{"compound": "6H-perovskite Ba3MgSb2O9(10-14) surface", "method": "r2SCAN", "remark": "may be polar", "surface energy per unit area [J/m²]": 1.2}
{"compound": "KHTeOF4", "space_group": "P21", "system": "(001) surface", "method": "r2SCAN+rVV10", "surface energy per unit area [J/m²]": 0.2}
{"compound": "BeCdSn2P4(110) surface", "space_group": "I-4", "method": "r2SCAN+rVV10", "semilocal EA [eV]": 4.20, "semilocal IP [eV]": 5.37}
{"compound": "YIn2Te4", "space_group": "R-3m", "method": "r2SCAN+rVV10", "compression modulus [GPa]": 30}
{"compound": "CdZn2S3", "space_group": "Cmc21", "method": "HSE06", "theoretical minimum vertical gap between the valence and conduction bands [eV]": 2.91}
{"compound": "Nb2Sn(105) surface", "space_group": "I4/mmm", "method": "r2SCAN", "WF [eV]": 4.1}
{"compound": "NaNd(CO3)2", "space_group": "Pmc2_1", "method": "r2SCAN", "volume [Å³ per atom]": 12}
{"compound": "CaAgF4", "space_group": "I4/mcm", "method": "r2SCAN", "D_calc [g/cm^3]": 4.53, "energy above the convex hull of competing phases [meV per atom]": -12, "E_coh [eV atom⁻¹]": 4.21}
{"compound": "LaMgGeSi", "space_group": "I4_1/amd", "system": "He_i", "method": "r2SCAN", "He binding energy (one added atom) [eV]": -1.82, "relaxation volume of one He interstitial [Å^3]": 8.1, "net spin moment change of the simulation cell after inserting one helium atom [Bohr magnetons]": 0.00}
{"compound": "RePt8", "space_group": "I4/mmm", "method": "r2SCAN", "compression modulus [GPa]": 284}
{"compound": "HfZrRu2", "space_group": "Fm-3m", "method": "r2SCAN", "volume [Å³ per atom]": 17}
{"compound": "LiCu7In8S16", "space_group": "I-4", "method": "r2SCANh", "ΔH_f [eV atom⁻¹]": -0.7}
{"compound": "alpha-distrontium divanadate", "space_group": "P-1", "system": "Cl_i", "method": "r2SCAN", "Cl binding energy (one added atom) [eV]": -1.63, "relaxation volume of one Cl interstitial [Å^3]": 22.0, "net spin moment change of the simulation cell after inserting one chlorine atom [Bohr magnetons]": 1}
{"compound": "Tl4V2O7 (thallium pyrovanadate)", "space_group": "P-3m1", "method": "r2SCAN+rVV10", "net magnetic moment μ [μB/atom]": 0.0}
{"compound": "LaFe2AsN(102) surface", "space_group": "Cmcm", "method": "r2SCAN", "surface energy per unit area [J/m²]": 1.0}
{"compound": "ordered CdTe0.25S0.75", "space_group": "R3m", "method": "r2SCAN+rVV10", "volume [Å³ per atom]": 27}
{"compound": "Hg7Cd24PtTe32", "space_group": "Cmm2", "method": "r2SCAN+rVV10", "D_calc [g/cm^3]": 6.33, "energy above the convex hull of competing phases [meV per atom]": 38, "E_coh [eV atom⁻¹]": 2.33, "DOS at E_F [per eV per atom]": 0.00}
{"compound": "NaAlTe2", "space_group": "I-42d", "method": "r2SCAN+rVV10", "volume [Å³ per atom]": 33}
{"compound": "HfTaRe(013) surface", "space_group": "Imma", "method": "r2SCAN", "surface energy per unit area [J/m²]": 3.0}
{"compound": "CuBC4N4 (copper(I) tetracyanoborate)", "space_group": "F-43m", "method": "r2SCAN", "compression modulus [GPa]": 33}
{"compound": "Sc6C3Se2", "space_group": "C2/m", "method": "r2SCAN", "theoretical energy gap [eV]": 0.0}
{"compound": "Ba2Ag2HfSe5", "space_group": "C2/m", "method": "HSE06", "theoretical minimum vertical gap between the valence and conduction bands [eV]": 1.28}
{"compound": "ZnNiGe2O6", "space_group": "C2/c", "method": "r2SCAN+U", "net magnetic moment μ [μB/atom]": 0.0}
{"compound": "MoGa15Si8Te8", "space_group": "C2", "method": "r2SCAN+rVV10", "ΔH_f [eV atom⁻¹]": -0.1}
{"compound": "BaCu2S2", "space_group": "I4/mmm", "method": "r2SCAN+rVV10", "D_calc [g/cm^3]": 5.80, "energy above the convex hull of competing phases [meV per atom]": 8, "E_coh [eV atom⁻¹]": 4.45}
{"compound": "Hf4ON", "space_group": "P2/m", "system": "(20-1) surface", "method": "r2SCAN+rVV10", "WF [eV]": 3.9}
{"compound": "ordered ScTa0.25Nb0.75P2O12S", "space_group": "P1", "method": "r2SCANh", "ΔH_f [eV atom⁻¹]": -2.6}
{"compound": "Pt3CuZn4", "space_group": "I4/mmm", "system": "(114) surface", "method": "r2SCAN", "WF [eV]": 4.9}
{"compound": "Sr3SiCl2", "space_group": "Immm", "method": "r2SCAN+rVV10", "volume [Å³ per atom]": 31}
{"compound": "Zn16SbSe15", "space_group": "Cm", "method": "PBEsol", "shear modulus [GPa]": 21, "Young's modulus (Y) [GPa]": 56}
{"compound": "LiV4O10", "space_group": "P1", "method": "r2SCAN+U", "volume [Å³ per atom]": 14}
{"compound": "stannite Cu2ZnSiTe4", "space_group": "I-42m", "system": "(001) surface", "method": "RPBE", "ΔE_H (RPBE) [eV]": 0.74}